DFT results

1. anatase (titanium dioxide), Fe substituting for Ti, charge -1, spin 5/2, about D2d symmetry, nucleus: Ti with 6 O at 1.87 to 1.99 Å, 3.75 Å from the atom with the most spin, mean of 4 alike: DD-PBE0 on HSE06 geometries (remark: not checked against measurements) e²qQ/h of ⁴⁷Ti -12.6 MHz